Calculated properties

Crystal & Symmetry & Case & Theory & Remark & Result \\
\hline
Al$_4$P$_3$Sb & Amm2, No. 38 & +1% uniaxial strain along [100] & PBEsol on HSE06 bands with spin–orbit coupling & - & directionally averaged electron mobility at 300 K 583.5 cm²/Vs; longitudinal electron mobility (parallel to stress, 300 K) 464.9 cm²/Vs; mean transverse electron mobility (⊥ to the loading axis, 300 K) 642.8 cm²/Vs; hole mobility μ$_h$ at 300 K (averaged over directions) 317.9 cm²/Vs; 300 K mobility of holes in the loading direction 662.5 cm²/Vs; average hole mobility perpendicular to the stress at 300 K 145.7 cm²/Vs \\
tantalum zirconium vanadium nitride (TaZrV$_2$N$_4$) & Pmm2, No. 25 & - & DFT (PBEsol) & - & formation energy -1.31 eV per atom \\
cesium lithium manganese telluride (CsLiMnTe$_2$) & I$\bar{4}$m2, No. 119 & -0.8% biaxial strain in the (001) plane & DFT (PBEsol) & not the ground state; without LO-TO splitting & maximum zone-center phonon frequency (no LO-TO splitting) 329 1/cm \\
yttrium gallium silicide (Y$_4$GaSi$_3$) & Cm, No. 8 & - & hybrid DFT (HSE06) & - & average DOS within approximately ±0.2 eV of the Fermi level 0.454 states/eV per atom \\
sodium lithium zirconium fluoride (NaLiZrF$_6$) & P312, No. 149 & - & LDA (VWN) & doubtful & conduction-band effective mass 5.41 m_0 \\
intermetallic MgTiZnGa & Pmmm, No. 47 & - & PET-OMat-S (machine-learned potential) & - & K$_0$ 83 GPa \\
intermetallic MgPd$_2$In$_3$ & P6/mmm, No. 191 & - & vdW-DF-C09 & - & average DOS within approximately ±0.2 eV of the Fermi level 0.375 states/eV per atom \\
zirconium palladium antimonide (Zr$_2$PdSb$_3$) & P$\bar{4}$m2, No. 115 & -1.5% biaxial strain in the (001) plane & DFT (r2SCAN) & - & relative change in the (001) interplanar spacing 1.370 % \\
Ca2AgO6I & R3 & +4.5% uniaxial strain along [1-100] & evGW0@r²SCAN & - & calculated minimum direct band gap 3.773 eV \\
ZrSn$_2$S$_4$Se$_2$ & P3m1, No. 156 & - & HSE06+D3(BJ) & - & atomic volume 22.4 Å³/atom \\
Y2MnFe3Al4C2 & Fmmm, no. 69 & - & PET-OMat-S (machine-learned potential) & - & shear modulus (VRH average) 105.3 GPa; VRH Young's modulus 254.7 GPa; highest Γ-point phonon frequency of the simulation cell 701.3 1/cm; energy relative to the composition-weighted average of YMn$_2$Al$_2$C and YFe$_2$Al$_2$C in their P4/mmm forms 0.177 meV per atom; ν (Hill average) 0.209; isotropic aggregate V$_P$ 7.346 km/s \\
intermetallic TaNi$_6$Tl & P4/mmm, No. 123 & - & MACE-MPA-0 (machine-learned potential) & - & formation energy -0.12 eV per atom \\
intermetallic La$_3$RuZn$_2$ & P4/mmm, No. 123 & -1.6% biaxial strain in the (001) plane & hybrid DFT (HSE06) & - & frequency of the lowest Γ-point optical mode (negative values denote imaginary frequencies) 51.89 1/cm \\
CuAlSe2 & P42/m & - & rVV10 & without LO-TO splitting & maximum zone-center phonon frequency (no LO-TO splitting) 406 1/cm \\
La$_2$MgGeO$_6$ & C2/m, No. 12 & - & DFT (PBEsol) & - & formation energy -2.93 eV per atom \\
KHCl$_2$ & I4/mcm, No. 140 & - & DFT (r2SCAN) & - & static dielectric constant 8.4 \\